PF<sub>3</sub> adsorbed on Al/Ni-terminated NiAl(110), in-plane cell area 0.94 nm² by optB88-vdW//rev-vdW-DF2 (remark: not checked against measurements) -> average binding energy per adsorbate at 1.1 per nm², with negative meaning bound -1.01 eV, average binding energy per adsorbate at 2.1 per nm², with negative meaning bound -1.03 eV, average binding energy per adsorbate at 3.2 per nm², with negative meaning bound -1.04 eV, average binding energy per adsorbate at 4.3 per nm², with negative meaning bound -1.05 eV, average binding energy per adsorbate at 5.3 per nm², with negative meaning bound -0.82 eV
(112) facet of tetragonal MoSi<sub>2</sub>, Si-terminated, with adsorbed NO, in-plane cell area 1.24 nm² by optB88-vdW//rev-vdW-DF2 (remark: not checked against measurements; the surface itself rearranges; at best metastable in rev-vdW-DF2; lies above a mixture of thinner and denser layers in rev-vdW-DF2) -> average binding energy per adsorbate at 8.1 per nm², with negative meaning bound -2.54 eV
adlayer of dmbd on Ru(10-15), 1.69 nm² cell, dmbd: 2,3-dimethylbutadiene by RPBE//rev-vdW-DF2 (remark: not checked against measurements) -> average binding energy per adsorbate at 0.6 per nm², with negative meaning bound -1.66 eV, average binding energy per adsorbate at 1.2 per nm², with negative meaning bound -1.52 eV, average binding energy per adsorbate at 1.8 per nm², with negative meaning bound -1.31 eV, average binding energy per adsorbate at 2.4 per nm², with negative meaning bound -1.06 eV, average binding energy per adsorbate at 3.0 per nm², with negative meaning bound -0.34 eV
C<sub>6</sub>H<sub>6</sub> adsorbed on Mo(110), in-plane cell area 1.12 nm² by rev-vdW-DF2 (remark: not checked against measurements; a forced packing, past saturation) -> average binding energy per adsorbate at 3.6 per nm², with negative meaning bound -1.44 eV
adlayer of tmeda on Co(0001), 0.85 nm² cell, tmeda: tetramethylethylenediamine by optB88-vdW//rev-vdW-DF2 (remark: not checked against measurements) -> average binding energy per adsorbate at 1.2 per nm², with negative meaning bound -1.58 eV, average binding energy per adsorbate at 2.4 per nm², with negative meaning bound -1.25 eV
PF<sub>3</sub>-covered Ni/Si-terminated NiSi(010) (b < a < c setting), in-plane cell area 1.16 nm² by RPBE//rev-vdW-DF2 (remark: not checked against measurements; the surface itself rearranges; at best metastable in rev-vdW-DF2; a forced packing, past saturation) -> average binding energy per adsorbate at 6.9 per nm², with negative meaning bound 0.62 eV
layer of surface-bound CH<sub>3</sub> on (021)-oriented ZrSi<sub>2</sub> with silicon termination (unit cell with c < a < b), in-plane cell area 0.92 nm² by RPBE//rev-vdW-DF2 (remark: not checked against measurements; the surface itself rearranges) -> average binding energy per adsorbate at 8.7 per nm², with negative meaning bound -1.57 eV
adlayer of CH<sub>3</sub> on the Si termination of Mo<sub>5</sub>Si<sub>3</sub>(110), in-plane cell area 1.01 nm² by rev-vdW-DF2 (remark: not checked against measurements; a forced packing, past saturation) -> average binding energy per adsorbate at 11.9 per nm², with negative meaning bound -1.60 eV
C<sub>2</sub>H<sub>4</sub> adsorbed on Ir(111), in-plane cell area 1.03 nm² by r2SCAN+rVV10//rev-vdW-DF2 (remark: a forced packing, past saturation) -> average binding energy per adsorbate at 7.8 per nm², with negative meaning bound -0.88 eV
an adlayer of AlF on Al/Ir-terminated IrAl(110), 1.02 nm² cell by r2SCAN+rVV10//rev-vdW-DF2 (remark: not checked against measurements; the surface itself rearranges; at best metastable in rev-vdW-DF2) -> average binding energy per adsorbate at 12.7 per nm², with negative meaning bound -3.04 eV
an adlayer of N(CH3)3 on Pt(111), 1.29 nm² cell by optB88-vdW//rev-vdW-DF2 -> average binding energy per adsorbate at 0.8 per nm², with negative meaning bound -1.48 eV, average binding energy per adsorbate at 1.6 per nm², with negative meaning bound -1.34 eV, average binding energy per adsorbate at 2.3 per nm², with negative meaning bound -1.23 eV, average binding energy per adsorbate at 3.1 per nm², with negative meaning bound -1.06 eV
PF<sub>3</sub> adsorbed on Ni(111), in-plane cell area 0.85 nm² by rev-vdW-DF2 (remark: not checked against measurements; at best metastable in rev-vdW-DF2; a forced packing, past saturation) -> average binding energy per adsorbate at 7.1 per nm², with negative meaning bound -0.23 eV
(112) facet of tetragonal WSi<sub>2</sub>, Si-terminated, with adsorbed C<sub>6</sub>H<sub>6</sub>, in-plane cell area 1.66 nm² by r2SCAN+rVV10//rev-vdW-DF2 (remark: not checked against measurements; a forced packing, past saturation; lies above a mixture of thinner and denser layers in rev-vdW-DF2) -> average binding energy per adsorbate at 3.0 per nm², with negative meaning bound -0.11 eV
adlayer of NO on the Al termination of Al<sub>3</sub>Ta(110), in-plane cell area 1.4 nm² by r2SCAN+rVV10//rev-vdW-DF2 (remark: not checked against measurements; the surface itself rearranges; at best metastable in rev-vdW-DF2; lies above a mixture of thinner and denser layers in rev-vdW-DF2) -> average binding energy per adsorbate at 4.3 per nm², with negative meaning bound -2.36 eV
AlF adsorbed on Al/Rh-terminated RhAl(110), in-plane cell area 1.01 nm² by RPBE//rev-vdW-DF2 (remark: not checked against measurements) -> average binding energy per adsorbate at 11.9 per nm², with negative meaning bound -2.00 eV
an adlayer of N(CH3)3 on Al-terminated D023-ZrAl3(110), 1.47 nm² cell by optB88-vdW//rev-vdW-DF2 (remark: not checked against measurements) -> average binding energy per adsorbate at 0.7 per nm², with negative meaning bound -1.20 eV, average binding energy per adsorbate at 1.4 per nm², with negative meaning bound -1.14 eV, average binding energy per adsorbate at 2.0 per nm², with negative meaning bound -1.08 eV, average binding energy per adsorbate at 2.7 per nm², with negative meaning bound -1.03 eV